DFT results

| compound | symmetry | functional | result |
|---|---|---|---|
| cubic BeTe4Zn3 | P-43m | r2SCAN+rVV10 | ΔE_f -0.50 eV atom⁻¹ |
| cubic Ba2O6SbSc | Fm-3m | HSE06, on the structure from r2SCAN | ion-clamped dielectric constant from the HSE06 hybrid functional 3.99 |